Calculated properties

rMGGAC run on C2H6Zn (space group P21/c) (remark: doubtful) finished: m_e* = 1.12 m_e
DFT (r2SCAN) run on ordered Ta1.5Nb0.5O3 (space group P-1), -1.2% uniaxial deformation along [100] (remark: doubtful) finished: m_e* = 2.18 m_e
r²SCAN+D3(BJ) run on SbCl5 (space group P63/mmc), at 1 GPa finished: m_e* = 0.38 m_e
mBJ run on ZnO (space group P3m1) finished: m_e* = 0.33 m_e; vs experimental value: ZnO (wurtzite, P63mc): electron mass = 0.27 m_e
DFT (LDA) run on CsCdCoH6 (space group P312), at 6 GPa finished: m_e* = 0.90 m_e
mBJ run on BaZnO2 (space group P3121), -2.4% biaxial (10-10) strain at constant perpendicular cell length finished: m_e* = 0.47 m_e
rev-vdW-DF2 run on MgCd5Se2Te4 (space group P3m1) finished: m_e* = 0.07 m_e
DFT (LDA) run on C6H8B2O4 (space group P-1) finished: m_e* = 1.70 m_e
TASK run on Cd2Be2SSe3 (space group P3m1) finished: m_e* = 0.26 m_e
hybrid DFT (HSE06) run on N-Nb2O5 (space group C2/m), -2.4% biaxial strain in the (001) plane finished: m_e* = 0.77 m_e; vs experimental value: unstrained Nb2O5 (phase not stated): electron mass = 3 m_e (density-of-states)
SCAN run on KLaTi2O6 (space group Amm2) finished: m_e* = 0.70 m_e
DFT-PBEsol run on LaLuTa2N4O2 (space group Fmm2) finished: m_e* = 0.43 m_e